DFT results

Crystal & Space group & Case & Method & Remark & ⁸⁹Y isotropic hyperfine coupling constant [MHz] & ⁸⁹Y dipolar hyperfine coupling constant T (A∥ = A_iso + 2T) [MHz] \\
\hline
cubic Y2O3 & Ia-3 & Ni on Y's site, charge -2, spin 1/2, on the Y site with 6 O at a mean 2.28 Å, about C1 symmetry, nucleus: Y with 6 O at 2.21 to 2.35 Å, 3.21 Å from the atom with the most spin & HSE06 & hardly checked against measurements for such a metal; the isotropic part lacks core polarization & 2.68 & 0.33 \\